Relaxed structures from a DFT study of an As vacancy near the interface of Al2O3 on Ga-terminated GaAs(001)

They can include metastable forms and reference structures, such as a clean host or a free molecule. Learned potentials proposed many of the starting structures, and made any amorphous part.

A periodic cell (Al56As47Ga56H2O95, charge -1), relaxed in r2SCAN:
256
Lattice="11.3358 0 0 0 11.3358 0 -0.0466 0.1965 31.2178" pbc="T T T"
Ga 8.648 8.698 0.168
Ga 2.567 8.829 0.246
Ga 8.153 2.743 0.279
O 1.713 4.081 0.258
Ga 5.785 5.497 0.335
Ga 0.112 11.258 0.32
Ga 5.257 0.477 0.495
Ga 2.848 2.902 0.991
As 9.796 4.3 1.388
As 1.244 7.163 1.48
As 7.041 7.271 1.485
As 4.083 10.069 1.71
As 9.867 10.067 1.743
As 1.313 1.339 1.915
As 6.94 1.467 1.886
As 4.345 4.449 1.959
Ga 8.432 5.746 2.924
Ga 11.195 2.97 2.996
Ga 2.668 5.85 3.048
Ga 5.583 8.612 3.004
Ga 11.268 8.541 3.059
Ga 8.415 0.044 3.21
Ga 5.669 2.974 3.343
Ga 2.753 11.352 3.303
As 9.814 7.133 4.446
As 9.808 1.574 4.501
As 1.292 4.359 4.45
As 4.132 7.244 4.46
As 6.954 9.961 4.537
As 4.161 1.519 4.615
As 7.101 4.447 4.572
As 1.285 9.935 4.587
Ga 11.207 0.108 5.915
Ga 2.69 2.954 5.947
Ga 5.554 5.822 5.899
Ga 11.227 5.755 5.912
Ga 8.398 8.538 5.918
Ga 5.57 0.083 5.993
Ga 8.437 2.961 5.98
Ga 2.75 8.589 5.981
As 1.268 1.519 7.35
As 6.998 1.528 7.349
As 4.144 4.388 7.306
As 1.307 7.171 7.341
As 9.791 10.011 7.308
As 9.835 4.362 7.384
As 6.962 7.182 7.373
As 4.125 10.028 7.398
Ga 5.548 2.954 8.731
Ga 11.224 8.616 8.746
Ga 2.659 0.098 8.8
Ga 8.397 0.089 8.762
Ga 11.202 2.919 8.812
Ga 8.379 5.748 8.799
Ga 2.732 5.777 8.757
Ga 5.57 8.632 8.802
As 4.104 1.555 10.117
As 1.309 4.361 10.149
As 9.784 1.48 10.222
As 6.971 4.3 10.203
As 4.116 7.221 10.171
As 9.81 7.206 10.153
As 1.216 10.036 10.238
As 6.998 10.048 10.194
Ga 5.524 0.167 11.53
Ga 5.561 5.8 11.543
Ga 2.68 2.929 11.564
Ga 11.228 5.779 11.555
Ga 2.681 8.623 11.619
Ga 8.468 8.648 11.618
Ga 8.337 2.826 11.684
Ga 11.109 0.078 11.763
As 9.863 4.299 12.938
As 4.078 4.414 12.889
As 6.982 7.225 12.91
As 4.152 10.072 12.916
As 1.3 1.552 13.039
As 1.247 7.189 13.037
As 6.841 1.451 13.128
As 9.594 10.093 13.251
Ga 8.415 5.757 14.2
Ga 5.862 8.944 14.327
Ga 2.848 0.194 14.379
Ga 5.405 3.04 14.355
Ga 2.761 5.787 14.391
Ga 11.265 8.75 14.439
Ga 11.219 2.956 14.507
Ga 7.385 10.988 14.889
As 6.991 4.445 15.603
As 4.276 7.315 15.55
As 9.753 1.407 15.698
As 9.876 7.044 15.743
As 1.574 10.02 15.788
As 4.092 1.688 15.919
As 1.398 4.354 15.933
Ga 6.09 0.536 16.906
Ga 8.334 2.932 16.911
Ga 0.121 0.235 16.954
Ga 5.667 5.962 16.954
Ga 2.88 8.321 17.239
Ga 0.22 6.01 17.292
Ga 2.376 2.689 17.556
Ga 8.526 7.557 17.591
O 7.024 1.901 17.886
O 6.718 7.411 17.864
O 1.125 7.631 17.866
H 4.951 5.156 18.086
O 1.265 1.249 18.187
O 5.068 11.111 18.227
O 11.053 10.461 18.416
O 8.662 3.821 18.484
O 4.145 8.363 18.688
O 11.239 5.087 18.89
O 9.768 7.904 18.913
Al 0.222 8.818 18.886
O 2.803 3.77 19.075
O 1.881 9.872 19.447
Al 7.482 2.446 19.517
Al 5.984 7.741 19.537
Al 0.957 11.41 19.565
Al 9.955 3.916 19.705
Al 5.28 0.401 19.777
Al 3.467 9.384 19.942
Al 1.293 4.699 20.025
Al 4.388 3.648 20.08
O 6.286 3.766 20.093
O 7.582 6.953 20.217
O 6.927 0.629 20.278
O 9.078 2.313 20.303
O 0.294 3.138 20.34
O 2.008 6.419 20.349
O 4.42 1.895 20.44
O 5.271 6.286 20.371
Al 9.108 7.677 20.59
O 6.164 9.231 20.558
O 0.053 8.524 20.685
Al 7.06 5.333 20.761
O 10.88 11.309 20.798
O 8.998 4.917 20.903
O 4.182 10.776 20.897
O 1.844 0.92 21.012
Al 3.644 6.477 21.059
O 8.835 9.355 21.114
Al 7.407 10.466 21.235
O 3.516 4.573 21.324
O 3.742 8.283 21.291
Al 9.717 1.16 21.367
Al 0.693 7 21.457
Al 3.483 0.935 21.609
O 0.302 5.251 21.631
Al 10.482 9.799 21.612
Al 0.916 2.254 21.708
O 9.925 7.117 22.135
O 8.573 0.248 22.246
Al 5.099 9.166 22.203
Al 9.97 5.25 22.408
O 6.785 5.23 22.532
O 10.765 1.864 22.633
O 2.114 2.875 22.84
O 6.482 10.3 22.854
O 3.592 6.435 22.972
Al 3.097 4.463 23.074
O 1.116 7.63 23.061
O 6.07 7.83 23.079
O 4.03 0.796 23.297
O 6.692 2.11 23.253
O 9.027 3.856 23.35
O 10.813 9.709 23.342
Al 5.444 6.139 23.389
Al 7.231 3.802 23.506
O 3.768 9.38 23.576
O 4.731 4.312 23.704
Al 7.67 0.349 23.769
Al 10.697 7.583 23.842
Al 2.728 7.863 23.779
Al 9.855 2.468 24.03
O 10.682 5.793 24.046
Al 7.162 8.855 24.107
Al 5.323 1.609 24.22
O 1.54 0.721 24.25
Al 3.108 10.883 24.397
Al 0.421 10.708 24.482
Al 1.566 2.621 24.614
O 2.109 4.462 24.61
O 8.273 10.188 24.572
O 8.8 7.804 24.709
O 8.775 1.394 24.859
O 11.181 3.087 24.989
O 1.797 9.724 25.02
O 5.325 6.264 25.138
O 6.425 0.5 25.194
O 6.868 4.207 25.181
Al 10.906 4.803 25.432
O 4.69 2.607 25.513
Al 5.06 4.42 25.489
O 2.387 7.199 25.491
Al 9.523 9.389 25.497
O 11.059 8.172 25.574
O 6.135 8.954 25.64
O 10.641 10.792 25.832
O 4.004 11.395 25.872
Al 2.289 5.476 26.054
Al 1.377 8.483 26.215
Al 7.796 1.16 26.423
O 2.036 2.297 26.379
O 9.425 5.137 26.358
Al 5.879 7.338 26.376
Al 5.656 10.532 26.358
Al 8.986 7.115 26.516
Al 3.701 1.702 26.591
Al 7.647 4.576 26.733
O 3.779 4.846 26.703
O 0.661 5.241 26.767
O 7.37 6.517 26.854
O 7.938 2.783 27.062
O 8.91 8.932 27.099
O 4.626 7.244 27.61
Al 10.548 11.093 27.563
O 6.689 11.494 27.606
O 9.085 0.688 27.816
Al 0.873 2.309 27.774
O 6.065 4.531 27.794
O 2.091 9.028 27.759
O 4.815 9.856 27.831
O 0.709 0.566 28.032
O 10.685 3.168 28.005
O 9.966 6.931 28.01
Al 10.415 5.187 28.113
O 4.35 1.665 28.207
Al 4.517 5.548 28.291
Al 9.029 2.65 28.447
Al 3.744 8.549 28.395
O 11.015 9.714 28.533
O 8.637 4.52 28.757
Al 9.667 8.56 28.778
Al 4.829 11.312 28.78
Al 1.425 10.36 28.931
O 1.874 2.856 29.117
O 3.043 5.41 29.157
Al 7.697 11.458 29.219
Al 6.959 4.859 29.295
O 3.024 11.297 29.304
Al 3.14 1.727 29.531
O 0.104 5.356 29.596
O 5.695 6.036 29.736
O 8.419 9.841 29.712
Al 1.717 4.588 29.805
O 8.286 1.848 29.89
O 3.517 8.505 30.075
O 6.011 11.451 30.087
H 10.762 0.953 30.392
O 9.777 7.731 30.479
O 1.17 10.152 30.715
O 6.889 4.214 30.924
O 3.94 1.984 31.053
Ga 10.851 6.266 31.154

A periodic cell (Al56As47Ga56H2O95, charge -1), relaxed in r2SCAN:
256
Lattice="11.3358 0 0 0 11.3358 0 -0.0466 0.1965 31.2178" pbc="T T T"
O 1.727 4.084 0.235
Ga 8.643 8.688 0.163
Ga 2.557 8.815 0.245
Ga 8.148 2.728 0.278
Ga 5.771 5.488 0.347
Ga 0.104 11.244 0.325
Ga 5.246 0.462 0.492
Ga 2.836 2.895 0.99
As 9.79 4.282 1.394
As 1.235 7.146 1.484
As 7.036 7.257 1.494
As 9.86 10.047 1.749
As 4.074 10.051 1.714
As 1.304 1.328 1.92
As 6.933 1.446 1.885
As 4.336 4.429 1.974
Ga 8.422 5.722 2.938
Ga 11.18 2.946 3.018
Ga 5.57 8.59 3.022
Ga 2.656 5.828 3.067
Ga 11.255 8.516 3.073
Ga 8.402 0.02 3.223
Ga 2.74 11.333 3.312
Ga 5.658 2.945 3.356
As 9.793 1.546 4.524
As 1.28 4.333 4.472
As 9.803 7.105 4.465
As 4.119 7.219 4.483
As 4.15 1.49 4.634
As 7.089 4.418 4.587
As 1.274 9.912 4.599
As 6.943 9.935 4.557
Ga 11.192 0.074 5.942
Ga 11.212 5.723 5.942
Ga 5.539 5.785 5.925
Ga 8.381 8.503 5.945
Ga 5.554 0.05 6.023
Ga 2.676 2.921 5.974
Ga 8.419 2.932 6.008
Ga 2.729 8.562 6.007
As 4.13 4.349 7.339
As 9.777 9.971 7.337
As 1.253 1.483 7.38
As 6.98 1.495 7.382
As 9.819 4.328 7.417
As 1.29 7.14 7.375
As 6.945 7.141 7.403
As 4.107 9.994 7.43
Ga 2.642 0.063 8.842
Ga 5.525 2.91 8.782
Ga 11.18 2.876 8.848
Ga 2.718 5.741 8.792
Ga 8.363 5.709 8.844
Ga 5.543 8.582 8.837
Ga 11.198 8.573 8.792
Ga 8.378 11.382 8.793
As 4.08 1.512 10.18
As 1.286 4.327 10.177
As 4.099 7.17 10.225
As 9.779 7.173 10.213
As 6.972 10.002 10.218
As 9.768 1.423 10.261
As 6.959 4.251 10.251
As 1.2 9.993 10.277
Ga 5.498 0.091 11.579
Ga 2.648 2.909 11.614
Ga 11.205 5.728 11.601
Ga 5.559 5.752 11.604
Ga 8.314 2.756 11.735
Ga 2.643 8.568 11.672
Ga 8.423 8.626 11.679
Ga 11.092 11.358 11.815
As 4.066 4.376 12.947
As 9.84 4.231 12.97
As 6.965 7.188 12.988
As 4.131 9.995 12.98
As 1.276 1.513 13.084
As 1.207 7.14 13.095
As 6.819 1.353 13.185
As 9.556 10.062 13.317
Ga 8.452 5.729 14.251
Ga 2.824 0.146 14.413
Ga 5.363 2.923 14.377
Ga 2.788 5.804 14.447
Ga 11.192 8.687 14.502
Ga 5.755 8.804 14.455
Ga 11.194 2.913 14.565
Ga 7.271 10.854 14.972
As 6.916 4.403 15.541
As 4.131 7.323 15.811
As 1.496 10.01 15.78
As 9.7 1.479 15.881
As 1.452 4.274 15.903
As 9.835 6.96 15.863
As 4.089 1.602 16.003
Ga 0.111 0.227 16.998
Ga 6.099 0.513 17.043
Ga 8.309 3.133 16.998
Ga 5.55 5.77 16.999
Ga 0.332 5.938 17.228
Ga 2.388 2.69 17.585
Ga 2.726 8.579 17.557
Ga 8.596 6.451 17.858
O 1.026 7.631 17.875
O 7.033 2.056 17.993
H 4.938 4.71 18.041
O 6.776 6.851 18.022
O 1.29 1.214 18.202
O 8.865 4.52 18.283
O 11.224 10.293 18.434
O 5.03 11.136 18.488
O 4.445 8.293 18.623
Al 11.191 8.576 18.814
O 0.071 5.123 18.901
O 2.819 3.873 19.001
O 9.659 7.577 19.045
O 2.452 9.976 19.127
Al 5.92 7.556 19.502
Al 1.188 11.24 19.487
Al 10.095 4.061 19.63
Al 7.397 2.355 19.678
Al 4.125 9.662 19.714
Al 5.215 0.724 19.91
O 9.131 2.425 20.041
Al 4.412 4.055 20.014
Al 1.457 4.761 20.099
O 6.446 3.798 20.176
O 6.905 0.743 20.328
O 5.018 6.036 20.26
O 1.967 6.613 20.289
O 0.34 3.203 20.353
O 6.145 9.277 20.436
O 4.403 2.19 20.536
O 7.418 6.927 20.46
O 0.098 8.652 20.614
Al 8.967 7.673 20.69
O 10.918 11.378 20.682
O 9.1 4.943 20.919
Al 7.268 5.225 20.877
O 1.906 0.858 20.983
Al 3.549 6.694 21.031
O 4.338 10.995 21.049
O 3.891 8.442 21.146
O 8.829 9.4 21.054
Al 9.757 1.254 21.195
Al 7.384 10.488 21.169
O 3.152 4.649 21.259
Al 0.676 7.112 21.41
Al 10.489 9.893 21.535
Al 0.943 2.199 21.626
O 0.366 5.34 21.65
Al 3.482 1.136 21.707
O 8.605 0.344 22.127
O 9.944 7.169 22.134
Al 5.093 9.262 22.207
Al 10.071 5.281 22.427
O 10.762 1.904 22.536
O 6.818 5.245 22.587
O 2.164 2.78 22.8
O 6.532 10.346 22.806
O 3.593 6.569 22.908
Al 3.008 4.48 23.013
O 1.112 7.705 23.034
O 6.086 7.883 23.039
O 6.715 2.145 23.246
O 9.063 3.882 23.345
Al 5.419 6.198 23.334
O 10.821 9.767 23.272
O 4.041 0.855 23.373
Al 7.276 3.821 23.546
O 4.66 4.388 23.612
O 3.784 9.425 23.571
Al 7.714 0.362 23.698
Al 10.722 7.626 23.824
Al 2.71 7.937 23.79
Al 9.882 2.455 23.965
O 10.706 5.832 24.059
Al 7.185 8.863 24.091
Al 5.368 1.624 24.24
O 1.533 0.715 24.252
Al 3.121 10.917 24.403
O 8.311 10.198 24.508
Al 0.423 10.696 24.457
Al 1.572 2.595 24.587
O 2.071 4.457 24.557
O 8.791 7.813 24.704
O 8.798 1.398 24.811
O 11.188 3.078 24.945
O 1.815 9.716 24.994
O 5.311 6.301 25.086
O 6.462 0.5 25.172
O 6.829 4.225 25.183
Al 5.018 4.462 25.402
Al 10.883 4.789 25.417
O 4.694 2.648 25.485
O 2.364 7.202 25.473
O 11.062 8.217 25.544
Al 9.519 9.398 25.496
O 6.152 8.972 25.621
O 10.647 10.797 25.816
O 4.021 11.416 25.888
Al 2.264 5.474 26.016
Al 1.375 8.495 26.211
O 9.401 5.134 26.337
Al 5.868 7.351 26.347
Al 7.819 1.155 26.392
O 2.045 2.312 26.359
Al 5.667 10.543 26.355
Al 8.961 7.111 26.5
Al 3.719 1.738 26.581
O 3.773 4.867 26.648
Al 7.615 4.574 26.742
O 0.647 5.227 26.742
O 7.345 6.517 26.838
O 7.936 2.78 27.03
O 8.897 8.935 27.087
Al 10.558 11.1 27.547
O 4.627 7.247 27.59
O 6.701 11.498 27.588
O 2.094 9.036 27.747
O 9.094 0.694 27.788
Al 0.873 2.314 27.754
O 6.053 4.527 27.81
O 4.823 9.855 27.824
O 0.715 0.571 28.018
O 10.678 3.169 27.982
O 9.959 6.933 27.982
Al 10.401 5.185 28.099
O 4.35 1.677 28.203
Al 4.511 5.547 28.266
Al 9.02 2.646 28.425
Al 3.747 8.548 28.387
O 11.015 9.714 28.513
O 8.617 4.519 28.737
Al 9.661 8.562 28.766
Al 4.815 11.315 28.771
Al 1.425 10.361 28.927
O 1.87 2.859 29.099
O 3.016 5.417 29.098
Al 7.687 11.456 29.209
Al 6.943 4.856 29.307
O 3.019 11.302 29.292
Al 3.135 1.732 29.525
O 0.088 5.351 29.584
O 5.669 6.026 29.746
O 8.417 9.841 29.702
Al 1.71 4.592 29.783
O 8.277 1.844 29.87
O 3.504 8.505 30.064
O 6 11.448 30.074
H 10.753 0.935 30.393
O 9.768 7.722 30.463
O 1.165 10.145 30.708
O 6.888 4.209 30.932
O 3.929 1.974 31.052
Ga 10.841 6.254 31.152

A periodic cell (Al56As47Ga56H2O95, net moment 1 μB), relaxed in r2SCAN:
256
Lattice="11.3358 0 0 0 11.3358 0 -0.0466 0.1965 31.2178" pbc="T T T"
O 1.733 4.103 0.245
Ga 8.647 8.701 0.167
Ga 2.563 8.828 0.242
Ga 8.149 2.741 0.276
Ga 5.775 5.505 0.339
Ga 0.11 11.26 0.32
Ga 5.251 0.475 0.49
Ga 2.846 2.908 0.984
As 9.792 4.299 1.395
As 1.238 7.164 1.484
As 7.035 7.275 1.493
As 4.077 10.068 1.714
As 9.863 10.069 1.747
As 1.308 1.347 1.915
As 6.935 1.466 1.887
As 4.34 4.449 1.969
Ga 8.425 5.745 2.928
Ga 11.187 2.97 3.006
Ga 5.574 8.611 3.015
Ga 2.66 5.848 3.054
Ga 11.26 8.541 3.062
Ga 8.409 0.046 3.214
Ga 5.665 2.97 3.346
Ga 2.745 11.355 3.303
As 9.802 1.573 4.52
As 1.282 4.359 4.466
As 9.805 7.134 4.456
As 4.119 7.241 4.478
As 6.946 9.966 4.549
As 4.154 1.518 4.625
As 7.092 4.444 4.582
As 1.277 9.937 4.594
Ga 11.204 0.105 5.928
Ga 5.542 5.812 5.909
Ga 11.214 5.755 5.923
Ga 8.389 8.54 5.923
Ga 5.558 0.081 6.006
Ga 2.683 2.952 5.955
Ga 8.425 2.962 5.993
Ga 2.731 8.588 5.994
As 4.131 4.378 7.331
As 9.787 10.005 7.328
As 1.27 1.513 7.372
As 6.983 1.528 7.371
As 9.82 4.367 7.405
As 1.287 7.172 7.369
As 6.946 7.185 7.379
As 4.109 10.025 7.417
Ga 2.658 0.096 8.831
Ga 8.389 0.085 8.766
Ga 5.527 2.94 8.761
Ga 11.195 2.916 8.812
Ga 2.719 5.774 8.771
Ga 8.359 5.763 8.805
Ga 5.544 8.616 8.81
Ga 11.204 8.611 8.781
As 4.115 1.523 10.185
As 9.772 1.48 10.229
As 6.941 4.329 10.212
As 1.296 4.354 10.162
As 4.097 7.214 10.208
As 9.768 7.216 10.204
As 6.98 10.037 10.196
As 1.212 10.027 10.279
Ga 5.553 0.114 11.594
Ga 2.669 2.926 11.576
Ga 8.318 2.857 11.641
Ga 5.529 5.795 11.591
Ga 11.215 5.778 11.556
Ga 2.678 8.614 11.669
Ga 8.379 8.647 11.659
Ga 11.097 0.083 11.766
As 9.835 4.295 12.923
As 4.049 4.396 12.94
As 1.298 1.531 13.049
As 6.921 7.24 13.011
As 4.172 10.041 13.014
As 6.883 1.486 13.12
As 1.216 7.172 13.061
As 9.578 10.074 13.271
Ga 8.405 5.745 14.203
Ga 2.832 0.18 14.415
Ga 5.388 2.986 14.365
Ga 2.688 5.74 14.433
Ga 11.197 2.943 14.452
Ga 11.234 8.719 14.475
Ga 5.542 8.657 14.555
Ga 7.899 11.357 14.92
As 6.95 4.428 15.567
As 9.798 1.465 15.825
As 9.887 6.965 15.767
As 1.546 9.994 15.781
As 1.353 4.257 15.927
As 3.982 7.201 15.854
As 4.103 1.636 15.971
Ga 8.271 2.974 16.913
Ga 0.179 0.194 17.002
Ga 6.044 0.436 16.968
Ga 5.553 5.788 17.001
Ga 0.264 5.924 17.325
Ga 2.39 2.698 17.606
Ga 8.437 7.341 17.556
Ga 2.703 8.549 17.618
O 7.014 1.867 17.891
O 6.697 7.085 17.944
O 0.964 7.637 17.895
H 5.014 4.734 18.045
O 1.289 1.222 18.204
O 8.741 3.806 18.475
O 11.211 10.347 18.453
O 5.046 11.117 18.46
O 4.387 8.318 18.602
Al 11.199 8.643 18.849
O -0.022 5.075 18.942
O 2.834 3.894 18.979
O 9.564 7.812 18.971
O 2.422 9.985 19.148
Al 7.593 2.453 19.506
Al 5.864 7.581 19.545
Al 1.181 11.262 19.543
Al 10.09 3.881 19.692
Al 4.126 9.701 19.698
Al 5.324 0.757 19.862
Al 4.431 4.041 20.032
O 6.447 3.78 20.102
Al 1.442 4.729 20.138
O 4.97 6.036 20.215
O 7.003 0.746 20.274
O 9.2 2.304 20.266
O 1.932 6.587 20.291
O 0.395 3.156 20.377
O 7.401 6.878 20.392
O 6.161 9.261 20.41
O 4.423 2.183 20.495
O 0.081 8.605 20.624
Al 8.927 7.655 20.673
Al 7.296 5.173 20.837
O 10.963 11.292 20.775
O 9.111 4.905 20.898
O 1.935 0.861 20.999
Al 3.52 6.686 21.028
O 4.4 11.009 20.991
O 3.914 8.432 21.11
O 8.808 9.363 21.096
Al 7.388 10.502 21.176
Al 9.789 1.133 21.342
O 3.14 4.623 21.26
Al 0.644 7.064 21.435
Al 10.473 9.811 21.592
Al 3.541 1.107 21.661
Al 0.964 2.176 21.688
O 0.371 5.289 21.68
O 9.941 7.131 22.095
O 8.609 0.25 22.211
Al 5.096 9.233 22.211
Al 10.058 5.244 22.429
O 6.81 5.206 22.545
O 10.807 1.836 22.627
O 2.154 2.793 22.847
O 6.512 10.318 22.808
O 3.578 6.567 22.895
Al 2.988 4.48 23.026
O 1.094 7.678 23.043
O 6.091 7.854 23.023
O 4.041 0.835 23.343
O 6.708 2.114 23.25
O 9.064 3.848 23.338
Al 5.417 6.172 23.32
O 10.794 9.702 23.328
Al 7.273 3.79 23.527
O 3.769 9.411 23.544
O 4.65 4.385 23.599
Al 7.694 0.346 23.742
Al 10.697 7.614 23.847
Al 2.691 7.928 23.804
Al 9.883 2.444 24.012
O 10.68 5.819 24.058
Al 7.176 8.851 24.089
Al 5.351 1.606 24.236
O 1.537 0.696 24.27
Al 3.114 10.906 24.389
Al 0.422 10.679 24.475
Al 1.568 2.597 24.614
O 2.062 4.469 24.58
O 8.279 10.187 24.554
O 8.803 7.806 24.692
O 8.787 1.39 24.841
O 11.185 3.082 24.983
O 1.813 9.683 24.983
O 5.306 6.288 25.073
O 6.444 0.496 25.188
O 6.823 4.208 25.166
Al 5.009 4.451 25.39
Al 10.89 4.798 25.432
O 4.669 2.64 25.467
O 2.368 7.194 25.486
Al 9.514 9.39 25.505
O 11.055 8.187 25.576
O 6.129 8.957 25.609
O 10.646 10.786 25.828
O 4.013 11.405 25.875
Al 2.268 5.472 26.041
Al 1.37 8.48 26.225
O 9.4 5.132 26.346
Al 5.858 7.338 26.336
Al 7.807 1.154 26.415
O 2.042 2.308 26.376
Al 5.66 10.53 26.354
Al 8.965 7.104 26.51
Al 3.714 1.725 26.578
Al 7.608 4.571 26.725
O 3.783 4.858 26.654
O 0.647 5.237 26.762
O 7.342 6.509 26.816
O 7.934 2.784 27.043
O 8.89 8.922 27.093
O 4.624 7.242 27.587
Al 10.553 11.098 27.559
O 6.69 11.494 27.6
O 9.085 0.689 27.803
Al 0.872 2.313 27.771
O 6.064 4.528 27.814
O 2.094 9.035 27.754
O 4.82 9.851 27.825
O 0.711 0.568 28.028
O 10.679 3.169 27.998
O 9.945 6.925 28.003
Al 10.398 5.182 28.116
O 4.354 1.674 28.197
Al 4.52 5.543 28.267
Al 9.02 2.655 28.438
Al 3.748 8.544 28.39
O 11.012 9.711 28.522
O 8.632 4.517 28.763
Al 9.659 8.559 28.772
Al 4.828 11.315 28.768
Al 1.428 10.364 28.928
O 1.872 2.858 29.114
O 3.026 5.412 29.102
Al 7.691 11.458 29.217
Al 6.955 4.864 29.308
O 3.027 11.302 29.295
Al 3.144 1.733 29.523
O 0.095 5.358 29.594
O 5.681 6.038 29.742
O 8.417 9.843 29.71
Al 1.716 4.596 29.789
O 8.278 1.849 29.882
O 3.51 8.503 30.069
O 6.004 11.453 30.081
H 10.755 0.954 30.394
O 9.773 7.731 30.477
O 1.169 10.157 30.712
O 6.89 4.224 30.939
O 3.936 1.986 31.051
Ga 10.847 6.265 31.153
